Computed values

formula	symmetry	case	theory	result
monoclinic ZrSe2I2	C2/m	-	HSE06+D3	calculated E_gap 2.0 eV
hexagonal SrAuP(11-20) slab	P-6m2	8.5 Å thick film	GGA-PBEsol	electron affinity (EA) 3.3 eV
orthorhombic Ca2CoCuN2	Pmmm	Ni on the Co site (NiCo), 1 of 4 replaced	GGA-PBEsol	substitution energy E_sub -0.3 eV
tetragonal MgGeAs2	I-42d	-	HSE	enthalpy of formation -0.4 eV per atom